- CsBi₂Br₇ in P-1, #2: AMSET (r2SCAN's bands fitted to HSE06's, with spin-orbit coupling) Seebeck coefficient with 10¹⁹ holes per cm³ at 300 K by AMSET 518 μV/K, rate at which polar phonons scatter holes in the pure crystal at 300 K 670.0 per ps, share of polar phonons in the pure crystal's scattering of holes at 300 K 95 %
- LiSbTe₂ in R-3m, #166, temperature: 300, carriers: holes, doping: 19: AMSET in r2SCAN with spin-orbit coupling Seebeck coefficient with 10¹⁹ holes per cm³ at 300 K by AMSET 314 μV/K
- LiRhS₂ in R-3m, #166, temperature: 300, bands: hse06, carriers: holes, doping: 19: AMSET without the carriers' screening of phonons (r2SCAN's bands fitted to HSE06's, with spin-orbit coupling) Seebeck coefficient with 10¹⁹ holes per cm³ at 300 K by AMSET 501 μV/K
- MgSe in P6₃/mmc, #194, temperature: 300, carriers: holes, doping: 19: AMSET in r2SCAN with spin-orbit coupling Seebeck coefficient with 10¹⁹ holes per cm³ at 300 K by AMSET 189 μV/K
- MgAl₂Se₄ in R-3m, #166: AMSET (r2SCAN's bands fitted to HSE06's, with spin-orbit coupling) Seebeck coefficient with 10¹⁹ holes per cm³ at 300 K by AMSET 301 μV/K, rate at which polar phonons scatter holes in the pure crystal at 300 K 55.3 per ps
- MgBeGeSe₄ in I-4, #82, temperature: 300, carriers: holes, doping: 19: AMSET in r2SCAN with spin-orbit coupling Seebeck coefficient with 10¹⁹ holes per cm³ at 300 K by AMSET 258 μV/K
- GaP, temperature: 300, carriers: holes, doping: 19: AMSET in r2SCAN with spin-orbit coupling Seebeck coefficient with 10¹⁹ holes per cm³ at 300 K by AMSET 316 μV/K
- CuZn2AlS4 in I-4, temperature: 300, bands: hse06, carriers: holes, doping: 19: AMSET (r2SCAN's bands fitted to HSE06's, with spin-orbit coupling) Seebeck coefficient with 10¹⁹ holes per cm³ at 300 K by AMSET 380 μV/K, peak power factor with holes at 300 K by AMSET 20.1 μW/(cm K²), peak figure of merit with holes at 300 K for an assumed lattice 0.40